Formula  System  Method  Total gallium spin population [electrons]  Total lithium spin population [electrons]  Total oxygen spin population [electrons]
beta-gallium sesquioxide  Li on the Ga site (Li_Ga), charge 0, spin 1, on the Ga site with 4 O at a mean 1.84 Å, about C1 symmetry  HSE06  -0.04  -0.01  2.04